Simulation summary

DFT (PBEsol) gives Sc randomly substituted for Si in orthorhombic ScSi (Cmcm, No. 63) (6.2 defects per 100 lattice sites, i.e. 12% of the Si sublattice) a minimum Si–Si nearest-neighbor distance of 2.35 Å, a d_min(Si–Sc) of 2.55 Å and a minimum Sc–Sc nearest-neighbor distance of 2.59 Å. DFT (PBEsol) gives randomly distributed Si vacancies in orthorhombic RhSi (Pnma, No. 62) (3.0 defects per 100 lattice sites, i.e. 6% of the Si sublattice) a minimum Si–Si nearest-neighbor distance of 2.55 Å, a d_min(Si–Rh) of 2.34 Å and a minimum Rh–Rh nearest-neighbor distance of 2.82 Å. DFT (PBEsol) predicts that randomly distributed Si vacancies in orthorhombic Ni₂Si (Pnma, No. 62) (12.0 defects per 100 lattice sites, i.e. 36% of the Si sublattice) (remark: the lattice partly rebuilt itself on relaxing; not fully relaxed) has a minimum Si–Si nearest-neighbor distance of 2.71 Å, a d_min(Si–Ni) of 2.16 Å and a minimum Ni–Ni nearest-neighbor distance of 2.24 Å. DFT (PBEsol) gives Si randomly substituted for Co in hexagonal Co (P6₃/mmc, No. 194) (6.2 per 100 host sites, ferromagnetic initial configuration) a minimum Si–Si nearest-neighbor distance of 2.54 Å, a d_min(Si–Co) of 2.35 Å and a minimum Co–Co nearest-neighbor distance of 2.37 Å. DFT (PBEsol) gives Si randomly substituted for W in cubic W (Im3̄m, No. 229) (defect-to-lattice-site ratio 12.0:100) a minimum Si–Si nearest-neighbor distance of 2.66 Å, a d_min(Si–W) of 2.60 Å and a minimum W–W nearest-neighbor distance of 2.62 Å.